Computed values

[r2SCAN with HSE06 band edges] cubic SrTiO₃ (space group Pm-3m), ruthenium on the strontium site (RuSr) (remark: less sure for a partly filled d or f shell; a charge may not be stable; the host's gap is unsure): transition level above valence band (+4/+3) = 0.88 eV, transition level below conduction band (+4/+3) = 2.45 eV, transition level above valence band (+3/+2) = 1.11 eV, transition level below conduction band (+3/+2) = 2.22 eV, transition level above valence band (0/-2) = 3.18 eV, transition level below conduction band (0/-2) = 0.15 eV
[DD-PBE0 on r2SCAN geometries] added gallium atom in borosilicate glass with B:Si = 4:15, averaged over cells with only the lowest-energy site of each counted (remark: not checked against measurements; the glass is a bond-switching model): transition level above valence band (+3/+1) = 2.65 eV, transition level above valence band (+1/0) = 7.46 eV
[r2SCAN+rVV10+SOC] Pt-substitutional Os in freestanding ML 1T-PtSe₂ (remark: such values missed their lab check): transition level above valence band (+1/0) = -0.14 eV, transition level below conduction band (+1/0) = 1.53 eV, transition level relative to the vacuum level (+1/0) = -5.89 eV, transition level above valence band (0/-1) = 0.93 eV, transition level below conduction band (0/-1) = 0.46 eV, transition level relative to the vacuum level (0/-1) = -4.82 eV
[hybrid DFT (HSE06)] monoclinic hafnia (space group #14), technetium atom occupying a hafnium lattice site, spin-polarized, total moment 1 μB at charge state -2 and 0 μB at charge state -3 (remark: one charge is never the lowest (negative U)): transition level above valence band (-2/-3) = 5.34 eV, transition level below conduction band (-2/-3) = 0.38 eV
[G0W0@r2SCAN + r2SCAN relaxation energies] C (space group Fd-3m), Zr on C's site (remark: less sure for a partly filled d or f shell; the host's gap may be too narrow; not converged with the cell's size; not checked against measurements): transition level above valence band (+1/0) = 0.79 eV, transition level above valence band (0/-1) = 5.13 eV
[r2SCAN+rVV10+SOC] O₂_Se in free-standing monolayer 1T-HfSe₂ (remark: depends on the cell's size; the same atoms are lower as another defect; one charge is never the lowest in HSE06 (negative U); such values missed their lab check): transition level above valence band (0/-1) = 0.21 eV, transition level below conduction band (0/-1) = 0.58 eV, transition level relative to the vacuum level (0/-1) = -5.51 eV
[DFT (r2SCAN)] quartz (SiO₂) (space group P3₂21), lithium interstitial (Liᵢ), N↑ − N↓ equivalent to 0 μB at q = +1 and 1 μB at q = 0 (remark: one charge is never the lowest (negative U); this method missed its lab check): transition level above valence band (+1/0) = 6.48 eV, transition level below conduction band (+1/0) = 0.13 eV
[dielectric-dependent range-separated hybrid r2SCAN] in-layer C interstitial defect in free-standing ML 1T-HfS₂ (remark: the same atoms are lower as another defect; such values missed their lab check): transition level above valence band (0/-1) = 2.85 eV, transition level below conduction band (0/-1) = 0.20 eV, transition level relative to the vacuum level (0/-1) = -4.64 eV, transition level above valence band (+2/0) = 1.16 eV, transition level below conduction band (+2/0) = 1.89 eV, transition level relative to the vacuum level (+2/0) = -6.33 eV
[DD-r2SCAN] rutile GeO₂, arsenic-vacancy pair (AsGe–VGe), minimum-energy configuration at every charge state (remark: not checked against measurements): transition level above valence band (-2/-3) = 2.51 eV, pressure coefficient of the transition level's height above the valence band (-2/-3) = 9 meV/GPa, pressure coefficient of the transition level's depth below the conduction band (-2/-3) = 44 meV/GPa
[DFT (r2SCAN)] sinoite (Si₂N₂O), vacancy on the silicon sublattice (VSi), N↑ − N↓ equivalent to 1 μB at q = +1 and 0 μB at q = 0 (remark: this method missed its lab check): transition level above valence band (+1/0) = 0.60 eV, transition level below conduction band (+1/0) = 5.02 eV
[r2SCAN+rVV10+SOC] S-substitutional As in freestanding ML 1T-SnS₂ (remark: such values missed their lab check): transition level above valence band (+1/-1) = 0.93 eV, transition level below conduction band (+1/-1) = 1.03 eV, transition level relative to the vacuum level (+1/-1) = -6.18 eV
[dielectric-dependent range-separated hybrid r2SCAN] an adatom of Sb on free-standing monolayer PdSe2 (pentagonal) (remark: such values missed their lab check): transition level above valence band (+1/0) = 0.84 eV, transition level below conduction band (+1/0) = 1.96 eV, transition level relative to the vacuum level (+1/0) = -5.46 eV, transition level above valence band (0/-1) = 2.00 eV, transition level below conduction band (0/-1) = 0.80 eV, transition level relative to the vacuum level (0/-1) = -4.29 eV
[DFT (r2SCAN)] α-Al2O3 (space group R-3c), P on Al's site, in its lowest form at each charge (remark: not checked against measurements): transition level above valence band (+2/0) = 3.91 eV, pressure coefficient of the transition level's height above the valence band (+2/0) = 28 meV/GPa, pressure coefficient of the transition level's depth below the conduction band (+2/0) = 21 meV/GPa
[HSE06 on r2SCAN geometries] amorphous SiO₂ (densified) containing one interstitial Cu atom, averaged over cells with only the lowest-energy site of each counted (remark: not checked against measurements; the glass is a bond-switching model): transition level above valence band (+2/+1) = 1.37 eV, transition level above valence band (+1/-1) = 5.16 eV
[HISS] InGaZnO₄ (space group P2/m), selenium on the oxygen site (SeO), cation-ordered model, O sublattice site surrounded by 2 Ga + 2 Zn at 2.03 Å on average, spin moment 1 μB at charge +1 and 0 μB at charge 0, higher-energy local minimum at charge 0 (remark: one charge is never the lowest (negative U); this method missed its lab check): transition level above valence band (+1/0) = 1.64 eV, transition level below conduction band (+1/0) = 2.40 eV
[DD-RSH-CAM] hexagonal La2O3 (space group P-3m1), interstitial Mo (remark: a lower state may be missing; less sure for a partly filled d or f shell; r2SCAN misplaces the host's 4f levels; an unsure finite-size correction; a charge may not be stable; the host's gap may be too wide; this method missed its lab check): transition level above valence band (+6/+5) = 2.21 eV, transition level below conduction band (+6/+5) = 4.07 eV
[DD-RSH-CAM] monoclinic As₂Se₃, titanium interstitial (Tiᵢ) (remark: a lower state may be missing; less sure for a partly filled d or f shell; a charge may not be stable; this method missed its lab check): transition level above valence band (0/-1) = 1.60 eV, transition level below conduction band (0/-1) = 0.59 eV, transition level above valence band (-1/-2) = 1.81 eV, transition level below conduction band (-1/-2) = 0.38 eV
[DFT (r2SCAN)] α-GaN, lithium on the gallium site (LiGa), minimum-energy configuration at every charge state (remark: not checked against measurements): transition level above valence band (0/-1) = 0.33 eV, pressure coefficient of the transition level's height above the valence band (0/-1) = 0 meV/GPa, pressure coefficient of the transition level's depth below the conduction band (0/-1) = 35 meV/GPa; vs experiment: GaN (wurtzite, P63mc): defect level above the valence band 0.75 eV (for Li, acceptor, Ga site)
[G0W0@r2SCAN + r2SCAN+rVV10 relaxation energies] 2H-MoSe2 (space group P63/mmc), interstitial Ni (remark: a lower state may be missing; less sure for a partly filled d or f shell; not converged with the cell's size; not checked against measurements): transition level above valence band (+1/0) = 0.10 eV
[rev-vdW-DF2] Bi-for-S substitution in a freestanding 2H-phase WS₂ monolayer (remark: such values missed their lab check): transition level above valence band (+1/0) = -0.15 eV, transition level below conduction band (+1/0) = 2.02 eV, transition level relative to the vacuum level (+1/0) = -6.08 eV, transition level above valence band (0/-1) = 0.84 eV, transition level below conduction band (0/-1) = 1.03 eV, transition level relative to the vacuum level (0/-1) = -5.09 eV
[DD-RSH-CAM] wurtzite CdSe (space group P6₃mc), titanium interstitial (Tiᵢ) (remark: a lower state may be missing; spin-orbit coupling matters here, and is left out; less sure for a partly filled d or f shell; this method missed its lab check): transition level above valence band (+3/+2) = 0.33 eV, transition level below conduction band (+3/+2) = 1.77 eV
[hybrid DFT (HSE06)] Ge-for-S substitution in a freestanding 2H-phase MoS₂ monolayer (remark: such values missed their lab check): transition level above valence band (+1/0) = 0.20 eV, transition level below conduction band (+1/0) = 2.02 eV, transition level relative to the vacuum level (+1/0) = -6.18 eV, transition level above valence band (0/-1) = 1.34 eV, transition level below conduction band (0/-1) = 0.89 eV, transition level relative to the vacuum level (0/-1) = -5.04 eV
[r2SCAN with HSE06 band edges] hawleyite (CdS), arsenic interstitial (Asᵢ) (remark: a lower state may be missing; the guest may have taken a host atom's site): transition level above valence band (0/-1) = 1.90 eV, transition level below conduction band (0/-1) = 0.21 eV
[DD-r2SCAN] β-Si₃N₄, antimony on the nitrogen site (SbN), minimum-energy configuration at every charge state (remark: not checked against measurements): transition level above valence band (0/-2) = 5.41 eV, pressure coefficient of the transition level's height above the valence band (0/-2) = -3 meV/GPa, pressure coefficient of the transition level's depth below the conduction band (0/-2) = 17 meV/GPa